Computed values

| compound | symmetry | system | functional | result | measured |
|---|---|---|---|---|---|
| YPdAs | P63mc | - | r2SCAN | a-axis lattice constant 4.308 Å; cell length c 7.436 Å; mass density 7.509 g/cm³; mean nearest-neighbour distance 2.676 Å | - |
| wurtzite MgSe | P63mc | - | r2SCAN | a-axis lattice constant 4.216 Å; cell length c 6.805 Å; mass density 3.274 g/cm³; mean nearest-neighbour distance 2.570 Å; mean interatomic distance between magnesium and its 4 nearest neighbouring atoms 2.572 Å | a = 4.145, c = 6.723 Å (hexagonal); MgSe (cubic): density = 4.2 g/cm³ |
| In2GaP3 | P3m1 | biaxially strained by -1.5% in the (0001) plane | r2SCAN | a-axis lattice constant 4.007 Å; cell length c 10.08 Å; mass density 4.648 g/cm³; mean nearest-neighbour distance 2.440 Å; minimum first-shell coordination distance d_min of Ga 2.353 Å; first-shell Ga bond distance (max.) 2.427 Å | - |
| AlB4P3As2 | R3m | P = 3 GPa | r2SCAN | a-axis lattice constant 3.369 Å; cell length c 42.14 Å; mass density 3.765 g/cm³; mean nearest-neighbour distance 2.009 Å; minimum first-shell coordination distance d_min of P 1.944 Å; first-shell P bond distance (max.) 2.039 Å | - |